Simulation summary

[RPBE//rev-vdW-DF2] reaction H2* + F* → HF* + H* on Mo(110) precovered with 10.7 F per nm², 1.12 nm² cell (remark: an adsorbed state may be short-lived; the layer rearranges into a higher form than its reference, and a lower one may exist; the layer has a lower arrangement that the search missed): activation barrier from the separately adsorbed reactants = 1.09 eV